Compound, Symmetry, Case, Method, Computed band gap [eV]
Fe2CoMn2Ni, P4mm, -, MS1, 0.00
Al2 Cu1 Ir2 Ni1 Ti2, #115, -, MS-PBEl, 0.00
MgCdO2, R3m, at 2 GPa, PBEsol0, 2.80
Ag2 Al3 Pd1 Zr3, #189, at the lattice parameters of Zr3Rh2PdAl3, HSE06, 0.00